Simulation summary

| crystal | space group | case | functional | remark | result |
|---|---|---|---|---|---|
| β-Si3N4 | P63/m | C on N's site, on the N site with 3 Si neighbours at a mean 1.73 Å, net spin 1 μB at charge 0 and 0 μB at charge -1, in a metastable form at charge -1 | HSE06 | - | (0/−) thermodynamic transition level above the valence band edge 2.47 eV; (0/−) thermodynamic transition level below the conduction band edge 3.30 eV |
| gas-phase dissociation AlMe(OH)2 → Al(OH)2 + CH3 | - | - | r²SCAN-D4//ωB97X-D3(BJ) | not checked against measurements | bond dissociation energy at 0 K 3.29 eV |
| free-standing (101) slab of polar orthorhombic (Pca21) HfO2 with 8 cation layers | - | polar axis [001], O → N on the + face and O → F on the − face, 1 each per 36 Å² | r²SCAN+rVV10 | not checked against measurements | cation interlayer distance d_7,8, counted from the positive polar face 1.641 angstrom |
| H-terminated Si(110) | - | reaction SiHCl(g) + H* → SiH2Cl* (insertion in a surface bond) at a surface Si atom, surface supercell of 1.25 nm² | transition-state theory on rev-vdW-DF2//r²SCAN+rVV10 | not checked against measurements | log10 of the rate coefficient in s⁻¹ for crossing the barrier out of the adsorbed state at 1000 °C 11.8 |
| regular B-N bond near the interface of h-BN on monolayer MoS2 | - | 1.8 Å into the h-BN from interface 1, total charge 0, reaction: among the atoms of B-N + H2, a step that breaks H-H and forms B-H and N-H | RPBE | one path at one site in one model; a more direct path may be much lower; an end point may not be fully relaxed; may include a change elsewhere in the stack; not checked against measurements | barrier for the forward reaction 1.68 eV; reverse barrier 0.55 eV |
| the aqueous cleavage of the Si-Ge bond of Si(OSiH3)3-GeH3 (a cluster model of SiGe under its native oxide) by water | - | 3 further explicit waters, in pure water, an alternative to the lowest path found, direct path with no adduct | ωB97M-V/C-PCM//B3LYP-D4 | this method missed its lab check; ωB97M-V's barriers for Ge and SiGe are far above those from measured etch rates | Gibbs free energy of activation ΔG‡ at 25 °C for the greatest climb from the reactants or any previously reached minimum 102.3 kJ/mol |
| InGaZnO4 (indium gallium zinc oxide) | P2/m | Ga–Mg complex (Ga_Zn–Mg_Zn), Ga and Zn ordered in rows, charge +1, atom: Ga with 5 O at 1.86 to 2.25 Å, part of the defect | PBEsol ΔSCF on r²SCAN geometries | such values missed their lab check, which had only other elements | E_B(Ga 2p) − E_B(Ga 2p, perfect crystal) 0.59 eV |
| aqueous-phase Si–N bond breaking by HF in silicon nitride modeled by the Si(NH2)2(OH)-NHSiH3 cluster | - | 1 M etchant, 3 more waters treated explicitly, associative channel | ωB97M-V/SMD//B3LYP-D4 | this method missed its lab check | electronic energy of the sixth intermediate relative to the separated reactants (adduct) -94.8 kJ/mol; electronic energy of the seventh transition state relative to the separated reactants (Si-N breaks) -88.2 kJ/mol; electronic energy of the product complex relative to the isolated reactants -167.9 kJ/mol |
| gas-phase dissociative ionization e⁻ + Si(CH2tBu)Cl3 → SiCl3 + CH2tBu⁺ (rearranged) + 2 e⁻ | - | - | B2GP-PLYP-D3(BJ)//ωB97X-D3(BJ) | not checked against measurements | thermochemical threshold E_th(0 K) 10.26 eV |
| SiH3SiH* dissociation into SiH3* and SiH* on the Ni/Si-terminated NiSi(111) surface | - | - | harmonic transition-state theory on RPBE//rev-vdW-DF2 | the surface itself rearranges | log10 of the forward rate constant in s⁻¹ at 200 °C 8.5; log10 of the forward rate constant in s⁻¹ at 300 °C 9.2; log10 of the forward rate constant in s⁻¹ at 400 °C 9.6; log10 of the reverse reaction rate per site in s⁻¹ at unit coverages and 300 °C 0.7 |
| aqueous reaction Al(OH)2(H2O)-OSi(OH)3 + Cl⁻ (Al–O cleavage, Al silicate cluster model) | - | 3 extra explicit H2O, [etchant] = 1 M, incoming ligand coordinates to the metal first | r²SCAN-D4/SMD//B3LYP-D4 | this method missed its lab check; the change with temperature is unreliable; the metal has fewer neighbors than in many solids, so may react far more easily than its film; the metal may hold too few waters; ωB97M-V's barriers on metals are below measured ones; forms with a further bridge, which can be much lower, were left out | log10 of the per-bond transition state theory rate in s⁻¹ at 80 °C in 1 M etchant 4.0 |
| intermetallic Li2Pt | P6/mmm | r2SCAN-relaxed structure | LAK | the lattice has imaginary phonons at 295 K in one or more functionals | average Fermi velocity 9.60 ×10⁵ m/s |